PET-OMAD-S (machine-learned potential) run on Rb3LiI8 (space group Cm) finished: V/N = 45.1 A^3/atom
r2SCAN+D4 run on CsLiCdO2 (space group P3m1) finished: harmonic mean of the directional hole effective masses = 1.484 m₀